{"formula": "ZrTiC2", "sg": "P4/mmm", "xc": "PBEsol", "D_calc [g/cm³]": 5.922, "average nearest-neighbor distance [Å]": 2.246, "a-axis length [Å]": 3.191, "c-axis length [Å]": 4.492, "average distance from the Ti site to its 6 nearest neighbors [Å]": 2.253}
{"formula": "Pb₂ZrSnO₆", "sg": "P4/mmm, No. 123", "case": "at 9 GPa", "xc": "PBE", "calculated electronic band gap [eV]": 2.50}
{"formula": "Sn₇C", "sg": "P4̄3m, No. 215", "case": "(001)-plane biaxial strain: -3%", "xc": "PET-OMat-S (machine-learned potential)", "lowest q = 0 optical phonon frequency ν_opt (minus sign if imaginary) [cm⁻¹]": 27.19}
{"formula": "In₂Al₄As₄BiP", "sg": "P3m1, No. 156", "xc": "r²SCAN+SOC", "calculated electronic band gap [eV]": 0.00}
{"formula": "LiMnO₂", "sg": "P2/c, No. 13", "case": "at 2 GPa", "xc": "PBE", "maximum distance from Li to its first-shell neighbors [Å]": 2.314, "ΔV/V_0 [%]": -2.120}
{"formula": "Fe₂Co₃Pt₃", "sg": "P4mm, No. 99", "case": "uniaxial strain ε = +1% along [100]", "xc": "PBEsol", "DOS within ~0.2 eV of E_F [states/eV per atom]": 0.839, "spin polarization ratio near the Fermi energy [%]": -36.77, "largest atomic spin magnetic moment [Bohr magnetons]": 2.903, "strain energy [meV/atom]": 0.745, "uniaxial tensile stress (negative in compression) [GPa]": 1.887}
{"formula": "NiCu₅", "sg": "P4/mmm, No. 123", "xc": "PBEsol", "DOS within ~0.2 eV of E_F [states/eV per atom]": 0.466}
{"formula": "Sb₂S₂Te", "sg": "I4₁md, No. 109", "xc": "LDA", "remark": "doubtful: it includes the strain energy of another functional's geometry", "ΔH_f [eV atom⁻¹]": -0.07}
{"formula": "Mg₆Zn₂PN", "sg": "P4/mmm, No. 123", "xc": "PBE", "D_calc [g/cm³]": 2.719, "average nearest-neighbor distance [Å]": 2.414, "a-axis length [Å]": 4.664, "c-axis length [Å]": 9.030, "average distance from the P site to its 6 nearest neighbors [Å]": 2.386}
{"formula": "Hf₃MoN₄", "sg": "Imm2, No. 44", "case": "lattice parameters set to Hf₃ZrN₄ values", "xc": "r2SCAN", "average nearest-neighbor distance [Å]": 2.250, "average distance from the Mo site to its 6 nearest neighbors [Å]": 2.247}
{"formula": "ordered NaTa₀.₅Nb₀.₅O₃", "sg": "Cm, No. 8", "xc": "MACE-MPA-0 (machine-learned potential)", "remark": "without LO-TO splitting", "top zone-centre optical mode [cm⁻¹]": 883}
{"formula": "ordered Sn₀.₂Si₀.₈", "sg": "R3̄m, No. 166", "case": "(101̄0)-plane biaxial strain: -1.2%", "xc": "PET-OMat-S (machine-learned potential)", "mean atomic volume [Å³ per atom]": 22.8}
{"formula": "Zr₅CuPb₃", "sg": "P6₃/mcm, No. 193", "case": "(0001)-plane biaxial strain: -0.5%", "xc": "PBE", "a-axis length [Å]": 8.740, "c-axis length [Å]": 5.972, "D_calc [g/cm³]": 9.593, "average nearest-neighbor distance [Å]": 2.861, "shortest bond length from Cu to its first coordination sphere [Å]": 2.707, "maximum distance from Cu to its first-shell neighbors [Å]": 2.986}
{"formula": "Ge5Si3", "sg": "P3m1", "case": "+0.5% biaxial strain in the (0001) plane", "xc": "PET-MAD-S 1.6 (machine-learned potential)", "mean atomic volume [Å³ per atom]": 21.9}
{"formula": "TaMoSe₃Te", "sg": "P3m1, No. 156", "xc": "rSCAN", "remark": "doubtful: it includes the strain energy of another functional's geometry", "ΔH_f [eV atom⁻¹]": -0.70}
{"formula": "Bi₂Se₃", "case": "2D sheet, biaxial in-plane strain ε = +2%", "xc": "PET-MAD-S 1.6 (machine-learned potential)", "strain energy [meV/atom]": 5.354, "average in-plane stress (tensile positive) [N/m]": 1.360}
{"formula": "Nb3Mo3Co7", "sg": "R3m", "case": "+2% uniaxial strain along [0001], other dimensions held", "xc": "PBEsol", "DOS within ~0.4 eV of E_F [states/eV per atom]": 1.206}
{"formula": "hexagonal Ge2Sb2Te5", "sg": "P-3m1", "xc": "rVV10", "lowest q = 0 optical phonon frequency ν_opt (minus sign if imaginary) [cm⁻¹]": -57.69}
{"formula": "Ir2CoPtAl4", "sg": "Cmmm", "xc": "MACE-MPA-0 (machine-learned potential)", "B_0 [GPa]": 219}
{"formula": "ordered Ba₀.₅Sr₀.₅Ge₃", "sg": "Fm3̄m, No. 225", "xc": "PET-MAD-S 1.6 (machine-learned potential)", "shear modulus (VRH average) [GPa]": 29.84, "modulus of elasticity (Hill average) [GPa]": 74.72, "c11 [GPa]": 82.72, "c12 [GPa]": 33.99, "c44 [GPa]": 34.17, "Voigt-Reuss-Hill Poisson ratio ν_VRH": 0.252}
{"formula": "VCr", "sg": "Pm3̄m, No. 221", "xc": "PBEsol", "remark": "without LO-TO splitting", "top zone-centre optical mode [cm⁻¹]": 324}
{"formula": "InGe2SbS5", "case": "sheet, +2.4% biaxial strain in its plane", "xc": "MACE-MPA-0 (machine-learned potential)", "strain energy [meV/atom]": 7.587, "average in-plane stress (tensile positive) [N/m]": 3.382}
{"formula": "W₂Al₂BC", "sg": "Amm2, No. 38", "xc": "revPBE", "remark": "doubtful: it includes the strain energy of another functional's geometry", "ΔH_f [eV atom⁻¹]": 0.20}
{"formula": "TaSiC2", "sg": "P3m1", "case": "-3% uniaxial strain along [11-20]", "xc": "PET-OMat-S (machine-learned potential)", "strain energy [meV/atom]": 10.84, "uniaxial tensile stress (negative in compression) [GPa]": -9.573}